Calculated properties

cubic indium monophosphide [#216], P PKA, PKA bonded to 4 In, 144-atom supercell, T = 0 K, recoil about 3° off [-1-1-1] and 3° from the direction to a bonded neighbor, impact parameter 0.1 Å with the In atom 2.5 Å ahead, single trajectory at a PKA energy of 17.2 eV by r2SCAN (remark: not checked against measurements) -> excess energy of the relaxed damaged cell over the undamaged cell 5.48 eV
cubic aluminium antimonide [#216], Al PKA, 4 Sb nearest neighbours, 144-atom supercell at 0 K, initial velocity ~3° from [-1-1-1] and 68° from the vector to one of those neighbours, aimed to miss the Sb atom 4.6 Å ahead by 2.3 Å by r²SCAN molecular dynamics (remark: not checked against measurements; may depend on the cell's size, as an interstitial ended nearer an image of its vacancy; run without spin, though a magnetic state lies lower) -> stored energy E_stored of the relaxed displacement damage from a primary knock-on atom of 24.8 eV 4.77 eV
ordered In0.5Ga0.5As, Ga PKA, CuAu-ordered zinc-blende lattice, recoiling atom coordinated by 4 As, 144-atom supercell at 0 K, launched roughly 3° away from [100] (51° from the nearest bonded neighbour), 1.9 Å impact parameter on the As atom 4.5 Å ahead, one trajectory, recoil energy 17.2 eV by PBEsol on r²SCAN geometries (remark: not checked against measurements) -> excess energy of the relaxed damaged cell over the undamaged cell 4.07 eV
cubic boron nitride [#216], N PKA, one 32.6 eV recoil event along [-0.08 -1 -0.75] in a 184-atom cell at 0 K, 4-fold coordinated by B, launched 33° from the vector to a bonded neighbour, initial line of flight passing 0.4 Å from the N atom 2.5 Å ahead by HSE06 on r²SCAN geometries (remark: not checked against measurements) -> excess energy of the relaxed damaged cell over the undamaged cell 14.49 eV
hexagonal gallium mononitride [#186], N PKA, wurtzite, PKA bonded to 4 Ga, 192-atom supercell at 0 K, recoil direction [-0.79 -0.21 1 -0.34], 40° from the direction to a bonded neighbor, impact parameter 1.2 Å with the Ga atom 1.5 Å ahead, single trajectory at a PKA energy of 42.8 eV by HSE06 on r²SCAN geometries (remark: not checked against measurements) -> excess energy of the relaxed damaged cell over the undamaged cell 7.91 eV